Task: estimate the r²SCAN result for dititanium carbide in Fd3̄m.
Answer: average phonon frequency of the Ti atoms 270 cm⁻¹ and average phonon frequency of the C atoms 599 cm⁻¹

Task: estimate the r²SCAN+rVV10 result for Nb₃Te₂ in I4/mmm.
Answer: average phonon frequency of the Nb atoms 170 cm⁻¹ and average phonon frequency of the Te atoms 119 cm⁻¹

Task: estimate the r²SCAN result for Al₂Sn(BO₃)₂F₂ in I4₁/amd.
Answer: average phonon frequency of the Al atoms 442 cm⁻¹, average phonon frequency of the Sn atoms 127 cm⁻¹, average phonon frequency of the B atoms 929 cm⁻¹, average phonon frequency of the O atoms 550 cm⁻¹ and average phonon frequency of the F atoms 354 cm⁻¹

Task: estimate the r²SCAN result for ZnSnAsP in I2₁2₁2₁.
Answer: average phonon frequency of the Zn atoms 147 cm⁻¹, average phonon frequency of the Sn atoms 137 cm⁻¹, average phonon frequency of the As atoms 177 cm⁻¹ and average phonon frequency of the P atoms 289 cm⁻¹

Q: What does r²SCAN+rVV10 give for talc (Mg₃Si₄O₁₀(OH)₂) in P1̄?
A: The average phonon frequency of the Mg atoms is 353 cm⁻¹, the average phonon frequency of the H atoms is 1639 cm⁻¹, the average phonon frequency of the Si atoms is 600 cm⁻¹ and the average phonon frequency of the O atoms is 523 cm⁻¹.

Q: What does r²SCAN give for Ag₃(AsF₆)F₆ in P1̄?
A: The average phonon frequency is 278 cm⁻¹, the equivalent Debye temperature for the first phonon frequency moment is 533 K, the largest gap in the vibrational density of states (VDOS) is 44 cm⁻¹, the zero-point energy is 51.7 meV/atom and the specific isochoric heat capacity cv at T = 298 K is 0.529 kJ/(kg K).

Task: estimate the r²SCAN result for Zn4MnOS4 in Cm.
Answer: average phonon frequency of the Zn atoms 152 cm⁻¹, average phonon frequency of the Mn atoms 172 cm⁻¹, average phonon frequency of the O atoms 387 cm⁻¹ and average phonon frequency of the S atoms 273 cm⁻¹

Q: What does r²SCAN+rVV10 give for SnP₂Se₃S₃ in R3?
A: The average phonon frequency of the Sn atoms is 125 cm⁻¹, the average phonon frequency of the P atoms is 388 cm⁻¹, the average phonon frequency of the Se atoms is 138 cm⁻¹ and the average phonon frequency of the S atoms is 238 cm⁻¹.

Task: estimate the r²SCAN result for disodium peroxide in P6̄2m.
Answer: average phonon frequency of the Na atoms 221 cm⁻¹ and average phonon frequency of the O atoms 360 cm⁻¹

Task: estimate the r²SCAN result for YScO2S in P4mm.
Answer: average phonon frequency of the Y atoms 172 cm⁻¹, average phonon frequency of the Sc atoms 299 cm⁻¹, average phonon frequency of the O atoms 442 cm⁻¹ and average phonon frequency of the S atoms 206 cm⁻¹

Q: What does r²SCAN+rVV10 give for Sr₇Bi₃O₂ in I4/mmm?
A: The average phonon frequency of the Sr atoms is 108 cm⁻¹, the average phonon frequency of the Bi atoms is 68 cm⁻¹ and the average phonon frequency of the O atoms is 285 cm⁻¹.

Q: What does r²SCAN give for Sr2PbO4 in Pbam?
A: The average phonon frequency of the Sr atoms is 150 cm⁻¹, the average phonon frequency of the Pb atoms is 129 cm⁻¹ and the average phonon frequency of the O atoms is 352 cm⁻¹.

Task: estimate the r²SCAN result for PtGeS in Pca2₁.
Answer: average phonon frequency of the Pt atoms 141 cm⁻¹, average phonon frequency of the Ge atoms 215 cm⁻¹ and average phonon frequency of the S atoms 308 cm⁻¹

Q: What does r²SCAN give for antiferroelectric PMW?
A: The average phonon frequency of the Pb atoms is 73 cm⁻¹, the average phonon frequency of the Mg atoms is 305 cm⁻¹, the average phonon frequency of the W atoms is 185 cm⁻¹ and the average phonon frequency of the O atoms is 402 cm⁻¹.

Task: estimate the r²SCAN result for Hg6Si2O7 in C2/m.
Answer: average phonon frequency of the Hg atoms 83 cm⁻¹, average phonon frequency of the Si atoms 566 cm⁻¹ and average phonon frequency of the O atoms 455 cm⁻¹

Q: What does r²SCAN give for Sr₂SnN₂ in Cmce?
A: The average phonon frequency of the Sr atoms is 131 cm⁻¹, the average phonon frequency of the Sn atoms is 141 cm⁻¹ and the average phonon frequency of the N atoms is 370 cm⁻¹.

Q: What does r²SCAN give for SrCaMo₂O₈ in I4̄m2?
A: The average phonon frequency of the Sr atoms is 150 cm⁻¹, the average phonon frequency of the Ca atoms is 177 cm⁻¹, the average phonon frequency of the Mo atoms is 296 cm⁻¹ and the average phonon frequency of the O atoms is 420 cm⁻¹.

Task: estimate the r²SCAN+rVV10 result for Cs₄BiSbCl₁₂ in I4₁/amd.
Answer: average phonon frequency of the Cs atoms 55 cm⁻¹, average phonon frequency of the Bi atoms 90 cm⁻¹, average phonon frequency of the Sb atoms 173 cm⁻¹ and average phonon frequency of the Cl atoms 153 cm⁻¹

Q: What does r²SCAN give for kröhnkite-type Na₂Cd(SO₄)₂·2H₂O?
A: The average phonon frequency of the Na atoms is 150 cm⁻¹, the average phonon frequency of the Cd atoms is 118 cm⁻¹, the average phonon frequency of the H atoms is 1697 cm⁻¹, the average phonon frequency of the S atoms is 676 cm⁻¹ and the average phonon frequency of the O atoms is 482 cm⁻¹.

Task: estimate the r²SCAN result for YMgIn in P6̄2m.
Answer: average phonon frequency of the Y atoms 118 cm⁻¹, average phonon frequency of the Mg atoms 213 cm⁻¹ and average phonon frequency of the In atoms 108 cm⁻¹

Q: What does r²SCAN give for Na2Cu2Si4O11 in P-1?
A: The average phonon frequency of the Na atoms is 186 cm⁻¹, the average phonon frequency of the Cu atoms is 215 cm⁻¹, the average phonon frequency of the Si atoms is 595 cm⁻¹ and the average phonon frequency of the O atoms is 510 cm⁻¹.

Task: estimate the r²SCAN+rVV10 result for caesium magnesium bromide in P6₃/mmc.
Answer: average phonon frequency of the Cs atoms 48 cm⁻¹, average phonon frequency of the Mg atoms 229 cm⁻¹ and average phonon frequency of the Br atoms 98 cm⁻¹

Q: What does r²SCAN give for CuAuSe₂S₂ in P2₁/m?
A: The average phonon frequency of the Cu atoms is 120 cm⁻¹, the average phonon frequency of the Au atoms is 109 cm⁻¹, the average phonon frequency of the Se atoms is 157 cm⁻¹ and the average phonon frequency of the S atoms is 258 cm⁻¹.

Q: What does r²SCAN+rVV10 give for YCl₄ in C2/m?
A: The average phonon frequency of the Y atoms is 152 cm⁻¹ and the average phonon frequency of the Cl atoms is 158 cm⁻¹.